Calculated properties

(0001) slab in vacuum with 6 cation layers cleaved from bulk wurtzite GaN (space group P6_3mc), 2×2 in-plane supercell, A = 35 Å², 1 OH⁻ added to the positive termination and an equal number of H⁺ to the negative one / r2SCAN+rVV10 (remark: not checked against measurements; without spin, though a triplet is lower in r2SCAN+rVV10; it may have no barrier to the lower form; only metastable) / mean bond length of N bound to 3 cations (at the polarization's negative face) 1.87 Å / mean Bader charge of N bound to 3 cations (at the polarization's negative face) -1.44 e / mean bond length of NH bound to 3 cations (at the polarization's negative face) 1.95 Å / mean Bader charge of NH bound to 3 cations (at the polarization's negative face) -1.06 e